Simulation summary

At the r²SCAN level, a (110) slab of Ca6NbO8 (Fm-3m) (terminated by half a layer of Ca over 2 O, from the bulk band edges) shows an electron affinity of 2.64 eV. According to r2SCAN with HSE06 band edges, a sulfur-site vacancy (V_S) in Ho3S6Tb (P2_1/m) (on the 2e position, fractional coordinates 0.11, 0.25, 0.96) (remark: further charges may be stable; 4f levels left out) has a transition level above valence band (+2/+1) of 1.75 eV, a transition level below conduction band (+2/+1) of 0.15 eV, a transition level above valence band (+1/0) of 1.86 eV and a transition level below conduction band (+1/0) of 0.04 eV.